DFT results

Crystal & Space group & System & Theory & Remark & As 3d core-level binding energy shift from the defect-free crystal [eV] \\
\hline
zinc-blende GaAs & F-43m, no. 216 & pair made of an interstitial H atom and a vacancy on the As sublattice (H_i–V_As), charge 0, atom: As with 4 Ga at 2.41 to 2.49 Å, 4.0 Å from the defect & PBEsol ΔSCF on r²SCAN geometries & such values missed their lab check; one k-point can split like atoms by about 0.3 eV & 0.15 \\